Task: estimate the DFT-r2SCAN result for C on O's site in ceria (CeO2) (Fm-3m) (remark: this charge state isn't settled).
Answer: Bader charge on C for defect charge state q = +6 2.30 e, Bader charge on C for defect charge state q = +4 1.18 e, Bader charge on C for defect charge state q = +1 0.11 e and Bader charge on C for defect charge state q = -2 -1.31 e